Computed values

Crystal  Symmetry  Case  Method  Remark  Result
Ti2Se3  R-3c  -  PET-OMat-S (machine-learned potential)  -  frequency of the lowest Γ-point optical mode (negative values denote imaginary frequencies) 88.49 1/cm
Fe3InSn2  P6/mmm  -  rev-vdW-DF2  not the ground state  electronic density of states near the Fermi level (within about 0.2 eV) 0.612 states/eV per atom; spin polarization near the Fermi level -28.84 %; maximum atom-resolved spin moment 1.813 Bohr magnetons
CaTe  P63/mmc  at 1.5 GPa, started as NiAs type  GW (G0W0 from HSE06)  -  calculated smallest direct gap 3.795 eV
PbSiGe2  C2/m  +1% strain applied along the [010] axis  DFT (r2SCAN)  -  frequency of the lowest Γ-point optical mode (negative values denote imaginary frequencies) 34.18 1/cm